First-principles data

r2SCAN predicts that a near-interface V_Ga at Al2O3/Ga-terminated GaAs(001) (0.8 Å into the GaAs from interface 1, the upper cation-terminated (001) face of GaAs against Al2O3, at a site bonded to 2 As + 2 O) (remark: one site in one model; one charge is only metastable; the same calculation in HSE06 missed its lab check) has a (0/-1) charge transition level above the VBM of GaAs of -0.35 eV, a (-1/-2) charge transition level above the VBM of GaAs of 0.93 eV and a (-2/-3) charge transition level above the VBM of GaAs of 1.06 eV.

HISS gives near-interface O vacancy in HfO2/GaAs(110) (3.2 Å into the amorphous HfO2 from interface 1, the upper (110) face of GaAs against HfO2, at a site bonded to 4 Hf) (remark: one site in one model; a lower structure may be missing; the same calculation in HSE06 missed its lab check) a (+2/+1) charge transition level above the VBM of GaAs of 0.49 eV.